## AlN, nearest-neighbor Ge(Al)–Be(Al) pair, charge +1, spin 1/2, about C1 symmetry, nucleus: N with 4 Al at 1.89 to 1.90 Å, 2.89 Å from the atom with the most spin
HSE06 results
isotropic ¹⁴N hyperfine coupling a: 3.50 MHz
axial ¹⁴N hyperfine coupling b (A∥ = a + 2b): 2.58 MHz
quadrupole coupling eQVzz/h of ¹⁴N: 0.22 MHz
field-gradient asymmetry η: 0.46
net spin on the atom (in its Voronoi cell): 0.044 electrons
net s spin on the atom (in its PAW sphere): 0.002 electrons